DFT results

[PBE] Mo2ReS5Se, 2D slab, uniaxial strain of -2% parallel to the shortest primitive vector: density of states N(E) averaged over approximately EF ± 0.2 eV = 0.480 states/eV per atom, E_strained − E_unstrained = 4.100 meV per atom, uniaxial membrane stress (negative in compression) = -1.990 N/m
[PBE+D3(BJ)] monoclinic WMoS3Se in Cm, biaxial ε∥ = -3%, (100) plane: cell parameter a = 24.81 Å, b = 3.091 Å, c-axis length = 5.354 Å, D_calc = 7.379 g/cc, ⟨dNN⟩ = 2.406 Å, shortest W–neighbor distance in the first coordination shell = 2.378 Å